the aqueous cleavage of the Si-O bond of Si(OH)3-OSO2OH (a cluster model of SiO2 in sulfuric acid) by OH⁻ with N(CH3)4⁺, 3 further explicit waters, etchant at 1 mol/L, its parts already together, associative path / ωB97M-V/SMD//B3LYP-D4 (remark: this method missed its lab check; no saddle was found, so a constrained structure stands in for it) / relative electronic energy of transition state 2 (Si-O scission and H transfer, separated reactants as zero): -190.9 kJ/mol